Simulation summary

Formula & Space group & Theory & Result \\
\hline
Ag$_5$MnCl$_{12}$ & C2/m, monoclinic & r2SCAN+rVV10 & E$_{form}$ -0.74 eV atom⁻¹ \\
NaLiTeS₃ & P2₁/m, no. 11 & r2SCAN shifted to the HSE06 gap & computed absorption onset relative to the band gap 0.38 eV; lowest photon energy with direct absorption coefficient α$_{dir}$ ≥ 10 μm⁻¹ 2.36 eV; linear absorption coefficient (direct transitions, 589 nm) 2.9 per μm; η$_{max}$ of an ideal 0.5 μm thick solar cell (direct transitions only) 19.2 % \\
Y$_6$ScIn$_5$ & Immm, orthorhombic & r2SCAN & yttrium 4d density of states at the Fermi energy per eV per yttrium atom 0.77; scandium 3d density of states at the Fermi energy per eV per scandium atom 0.92; indium 5s density of states at the Fermi energy per eV per indium atom 0.022; indium 5p density of states at the Fermi energy per eV per indium atom 0.25 \\
Pd$_5$Sn$_2$ & Ibam, orthorhombic & r2SCAN & plasma frequency ω$_p$ 4.89 eV; r.m.s. Fermi speed 6.37 ×10⁵ m/s; interconnect figure of merit ρλ 13.8 ×10⁻¹⁶ Ω m²; smallest intraband plasma frequency 4.25 eV; Drude plasma energy (maximum over directions) 5.68 eV; product of bulk resistivity and mean free path (ρ$_{0λ}$) along the optimal axis 10.6 ×10⁻¹⁶ Ω m² \\
Sr2OsO6 & P21/c & r2SCAN & computed minimum direct band gap with spin-orbit coupling 1.44 eV \\
AgBeF$_3$ & C2/c, monoclinic & r2SCAN shifted to the HSE06 gap & lowest photon energy with direct absorption coefficient α$_{dir}$ ≥ 1 μm⁻¹ 4.91 eV; computed absorption onset relative to the band gap 0.67 eV; lowest photon energy with direct absorption coefficient α$_{dir}$ ≥ 10 μm⁻¹ 7.46 eV; linear absorption coefficient (direct transitions, 589 nm) 0.00 per μm; η$_{max}$ of an ideal 0.5 μm thick solar cell (direct transitions only) 0.0 % \\
Cs2ZnPo2 & Ibam & r2SCAN+rVV10 & absolute value of the nuclear quadrupole coupling constant of zinc 2.29 MHz; position of the highest-frequency peak in the zinc NQR spectrum 0.633 MHz; EFG tensor eigenvalue V$_{zz}$ for Po -49.0 ×10²¹ V/m²; electric field gradient asymmetry η at the polonium nucleus 0.22 \\
Y$_5$Cu$_2$Te$_2$ & Cmce, orthorhombic & r2SCAN+rVV10 & mean Y Bader volume 17.9 Å³; mean Cu Bader volume 29.9 Å³; mean Te Bader volume 41.2 Å³ \\